Calculated properties

1. reaction CHF₂CHF(g) + e⁻ → CHF₂CF(g) + H⁻(g), parent molecule: 1,2,2-trifluoroethyl radical: CCSD(T)//ωB97X-D3(BJ) (remark: not checked against measurements) thermochemical threshold energy at 0 K 3.30 eV
2. the gas-phase ion-pair formation e⁻ + Zn(dmae) → Zn⁺ + dmae⁻ + e⁻, dmae: 2-dimethylaminoethoxo: ωB97M-V//ωB97X-D3(BJ) (remark: not checked against measurements) thermochemical threshold energy at 0 K 9.31 eV